First-principles data

Crystal & System & Method & Remark & Result \\
\hline
Si-H bond of Si(SiH$_3$)$_2$(OH)-H, a model cluster for silicon, oxidized by aqueous H$_2$O$_2$ in the presence of NH$_3$ & multi-step oxidation pathway, 3 extra explicit waters, 1 mol L⁻¹ pre-associated etchant & ωB97M-V/C-PCM//B3LYP-D4 & this method missed its lab check & Gibbs energy change ΔG for forming the prereaction complex from the separated reactants at 25 °C 21.9 kJ mol⁻¹; Gibbs free energy of the first transition state (Si-O bond formation and H transfer) relative to the separated reactants at 25 °C 42.9 kJ mol⁻¹; Gibbs free energy change for forming the intermediate adduct from the separated reactants at 25 °C 32.5 kJ mol⁻¹; relative Gibbs energy of TS2 at 25 °C (forming H–O, breaking Si–H and O–O, separated reactants = 0) 104.1 kJ mol⁻¹; relative Gibbs energy of the post-reaction complex (25 °C, separated reactants as zero) -410.8 kJ mol⁻¹ \\
atomic F on the Si-terminated hexagonal MoSi2(10-11) surface & least strongly bound atom of the F adlayer (9.8 nm⁻², 7 per cell), lowest-energy site, other adatoms remaining on the surface & rev-vdW-DF2 & metastable, as a structure with a displaced host atom lies lower & maximum host-atom displacement induced by all F atoms in the cell 1.01 angstrom; host-lattice strain energy per cell due to all F atoms 2.67 eV \\
InGaZnO$_4$ with an amorphous structure & O atom (bonded to 2 In and 2 Zn; 3.32 Å from the defect) at interstitial H (charge +1; as a hydroxyl; nearest metals In at 2.5 Å, Zn at 2.5 Å, Zn at 2.5 Å, Ga at 2.8 Å and Zn at 3.1 Å) & r2SCAN & such values missed their lab check; a learned potential made the glass & C_Q (e²qQ/h) of ¹⁷O 0.78 MHz; η (EFG) 0.54 \\
hexagonal 2H-WSe$_2$ (P63/mmc) with Se sites 1% occupied by P (3.2×10²⁰ dopants/cm³) & bulk layered compound, periodic impurities in the neutral charge state, lattice vectors from r2SCAN+rVV10 before doping, SOC off & LAK on r2SCAN+rVV10 geometries & not checked against measurements; the mass is rough, as the band is strongly mixed & Fermi velocity relative to that of the undoped band, corrected for supercell zone folding 0.91 \\
Si-Si bond cleavage in Si(OH)$_3$-SiH$_2$SiH$_3$ (a cluster model of silicon) by OH⁻ in aqueous solution & plus 3 explicit H2O, etchant conc. 1 M, proceeding associatively & DLPNO-CCSD(T)/CBS//B3LYP-D4 plus ωB97M-V/SMD solvation & this method missed its lab check; the change with temperature is unreliable & base-10 logarithm of the per-bond Eyring rate in s⁻¹ at 80 °C and an etchant concentration of 1 mol L⁻¹ 4.8 \\
Ga$_2$Se$_2$Te quintuple layer of α-In$_2$Se$_3$ type (Se-Ga-Te-Ga-Se from the top) & optimized from a polar initial structure, lower metal tetrahedrally and upper metal octahedrally coordinated & PBEsol & not checked against measurements; rough, as the gap is nearly or fully closed; the polar form is unstable; another form is lower than the polar one & thickness d (outermost atomic plane to outermost atomic plane) 6.66 angstrom; out-of-plane offset of the central anion from the metals' mean height, positive upward 0.384 angstrom; P_2D (out of plane, positive upward) -8.02 pC/m; change in electrostatic potential from the vacuum below to the vacuum above -0.906 V \\
reaction Pt(CH2CHCH2)2* → Pt(CH2CHCH2)* + CH2CHCH2* on Si-terminated PtSi(011) (axes b < a < c) precovered with 3.8 CH3 per nm² & surface cell area 1.58 nm² & optB88-vdW//rev-vdW-DF2 & the same calculation in rev-vdW-DF2 missed its lab check on clean surfaces' barriers; the layer rearranges into a higher form than its reference, and a lower one may exist; only an estimate, as no saddle converged & transition-state energy relative to the adsorbed reactant 0.31 eV; E$_{TS}$ − E(gas-phase reactant) -2.04 eV; coverage-induced shift of the transition-state energy from its clean-surface value, both relative to the gas phase 1.38 eV \\
hydroxylated α-cristobalite SiO$_2$(101) with 4.9 single silanols per nm² & reaction O-SiMe3* + Zr(NMe2)4 → O-Zr(NMe2)3* + SiMe3(NMe2) (inhibitor's displacement; following O-H* + SiMe3(NMe2) → O-SiMe3* + HNMe2; the grafted Si is bonded to one O of the surface), 1.63 nm² surface cell & HSE06-D3(BJ)//r2SCAN+rVV10 & not checked against measurements & E$_{ads}$ before reaction (negative = bound) -1.08 eV; E$_{rxn}$ at the most stable site found (separated products vs. separated reactants) -0.83 eV \\